formula, space group, system, theory, result
Dy2CdS4, Fd-3m, -, r2SCAN and r2SCAN+rVV10, highest polar longitudinal optical phonon frequency 327 cm⁻¹
rhombohedral Ca5 Sr3 Te8, R3̄m, -, r2SCAN+rVV10, mean on-site interatomic force constant (IFC) for Sr 71 N/m; mean on-site interatomic force constant (IFC) for Ca 59 N/m; mean on-site interatomic force constant (IFC) for Te 71 N/m
trigonal Mg1 O6 Si1 Te1, P3̄1c, 600 K, r2SCAN, median mean free path of heat-carrying phonons 24 nm; median group velocity vg of the heat carriers 4.2 km s⁻¹; thermal-conductivity-weighted median phonon lifetime 4.5 ps
ZnV2S4, Ima2, -, r2SCAN, F_vib(50 K) 44 meV per atom; F_vib(100 K) 42 meV per atom; F_vib(200 K) 30 meV per atom; F_vib(298 K) 9 meV per atom; F_vib(600 K) -98 meV per atom; F_vib(1000 K) -298 meV per atom